First-principles data

Compound  Space group  Functional  Plasma frequency [eV]  Rms Fermi velocity [×10⁵ m/s]  Resistivity times mean free path [×10⁻¹⁶ Ω m²]
BaCuAl  P213  r²SCAN  1.61  3.52  70.8